First-principles data

Crystal	Space group	System	Theory	Remark	Change in rigid work of separation per As atom relative to the pure crystal [eV]	Peak tensile stress in unrelaxed cleavage [GPa]	Relative change in peak traction with respect to the pure crystal [%]
Ir	No. 225	decohesion at a (111) layer of arsenic atoms substituting for iridium, Γ_As = 3.91 nm⁻² (1 per 4 primitive 2D cells), cell charge q = 0, cleaved between atomic planes spaced by 2.22 Å	r2SCAN	not checked against measurements	-1.48	33.5	-21.2